At the r²SCAN level, a neutral Cl vacancy in PbFCl-type BaFCl (24-atom cell) shows a total spin moment ms of the cell of 1 μB and a highest spin magnetic moment among all atomic sites of 0.018 μB.
At the PET-MAD-S 1.6 (machine-learned potential) level, the (010) Hf5NbC6 surface in C2/m (9.8 Å film) shows a specific surface energy of 3.7 J/m2.